HfZrO4 [Cmmm], O vacancy, site 4j at 0 0.19 0.5 by hybrid DFT (HSE06) (remark: further charges may be stable) => emission width at 300 K (hole capture at charge +1) 0.67 eV
SnS2 [Fd-3m, #227], substitutional Co on the Sn site by r²SCAN with HSE06 band edges (remark: further charges may be stable) => emission width at 300 K (electron capture at charge 0) 0.28 eV